ordered Ga$_{0.6}$Al$_{0.4}$P$_{0.6}$As$_{0.4}$ (R3m) by PET-OMat-S (machine-learned potential) => formation energy -0.45 eV/atom
IrCoGeSi (P2$_{1}$) by r2SCAN+rVV10 (remark: doubtful: it includes the strain energy of another functional's geometry) => formation energy -0.27 eV/atom
tetragonal BiOI (P4/nmm) by MACE-MPA-0 (machine-learned potential) (remark: doubtful: it includes the strain energy of another functional's geometry) => formation energy -1.15 eV/atom
NiRu (P4/mmm) by r2SCAN => formation energy 0.18 eV/atom
In$_{7}$Te$_{10}$ (R32) by AM05 (remark: doubtful: it includes the strain energy of another functional's geometry) => formation energy -0.29 eV/atom
BaTe$_{2}$O$_{6}$ (Cmcm) by r2SCAN => formation energy -1.68 eV/atom
CdRh2O4 (Fd-3m) by r2SCAN (remark: doubtful: it includes the strain energy of another functional's geometry) => formation energy -1.07 eV/atom
Ti4HgPbC2 (P-6m2) by PBEsol => formation energy -0.68 eV/atom